Computed values

Task: estimate the ωB97M-V//r2SCAN+rVV10 result for the reaction O-HfCl3* + HCOOH → O-HfCl2(O2CH)* + HCl (co-reactant's ligand exchange; following O-H* + HfCl4 → O-HfCl3* + HCl; the grafted Hf is bonded to one O and one OH of the surface) on SiO$_{2}$(101) surface (α-cristobalite) bearing 4.9 OH/nm² as single silanols (lateral cell area of 1.63 nm²) (remark: not checked against measurements).
Answer: adsorption energy before reaction (negative if bound) -1.09 eV, reaction energy (from the separated reactants to the separated products) 0.06 eV, reaction energy (from the separated reactants to the separated products, at the best site found) -0.20 eV, reaction energy (from the separated reactants to the adsorbed products, before desorption) -0.07 eV and desorption energy of the gaseous product 0.13 eV

Task: estimate the rev-vdW-DF2//r2SCAN+rVV10 result for the etch step H2O2(g) → H2O (near the surface, with no covalent bond to it) + O (on its neighbour Si and the site's own Si), with the surface's Si-Si (the named bond) parted (the first reaction of H2O2 near the Si-Si back bond of (*Si)2SiF2; once the site has reacted with 1 HF) on Si(100)-(2×1) slab fully H-capped at the dimers, one H per dimer atom (A = 1.18 nm² per surface cell) (remark: not checked against measurements).
Answer: adsorption energy before reaction (negative if bound) -0.28 eV and reaction energy (from the separated reactants to the product) -5.22 eV

Q: What does ωB97M-V//r2SCAN+rVV10 with a CCSD(T) cluster correction give for the reaction GeH4(g) + Cl* → H* + GeH3Cl(g) (exchange with a surface group; the two bonds swap partners) at a surface Ge atom on Ge(001) surface with a 2×1 surface unit cell and Cl termination (lateral cell area of 2.56 nm²) (remark: not checked against measurements)?
A: The adsorption energy before reaction (negative if bound) is -0.15 eV, the reaction energy (from the separated reactants to the separated products) is -0.03 eV, the reaction energy (from the separated reactants to the adsorbed products, before desorption) is -0.40 eV and the desorption energy of the gaseous product is 0.37 eV.

Q: What does RPBE//r2SCAN+rVV10 give for the reaction SiHCl3(g) → SiCl3* + H* (dissociative adsorption; SiCl3 goes to the Ge atom and H to the Si atom) at the two atoms of one dimer (bare Si and bare Ge) on clean Si(001) 2×1 (lateral cell area of 2.36 nm²) (remark: not checked against measurements)?
A: The adsorption energy before reaction (negative if bound) is 0.21 eV and the reaction energy (from the separated reactants to the product) is -1.15 eV.

Q: What does HSE06-D3(BJ)//r2SCAN+rVV10 with a ωB97M-V cluster correction give for the etch step (*N)2(*NH)Si(OH) + H2O(g) → (*N)2Si(OH)2···*NH2 (H2O adding across the Si-N back bond (to *NH), with a neighbouring group of the surface as the proton's relay) on β-Si$_{3}$N$_{4}$(0001) (NH$_{2}$: 6.0 nm⁻², NH: 6.0 nm⁻²) (1.50 nm² slab model) (remark: not checked against measurements)?
A: The adsorption energy before reaction (negative if bound) is -0.52 eV and the reaction energy (from the separated reactants to the product) is 1.06 eV.

Task: estimate the rev-vdW-DF2//r2SCAN+rVV10 result for the reaction (O)2Hf(C5H5)(NMe2)* + H2O → (O)2Hf(C5H5)(OH)* + HNMe2 (co-reactant's ligand exchange; following O-H* + HfCp(NMe2)3 → O-Hf(C5H5)(NMe2)2* + HNMe2 and then O-H* + O-Hf(C5H5)(NMe2)2* → (O)2Hf(C5H5)(NMe2)* + HNMe2; the grafted Hf is bonded to three O of the surface) on hydroxylated m-HfO$_{2}$(-111), OH_t = 2.3 nm⁻² and OH_br = 2.3 nm⁻² (t = terminal, br = bridging) (lateral cell area of 1.31 nm²) (remark: not checked against measurements).
Answer: adsorption energy before reaction (negative if bound) -1.13 eV, reaction energy (from the separated reactants to the separated products) -0.61 eV, reaction energy (from the separated reactants to the separated products, at the best site found) -0.70 eV, reaction energy (from the separated reactants to the adsorbed products, before desorption) -1.69 eV and desorption energy of the gaseous product 1.07 eV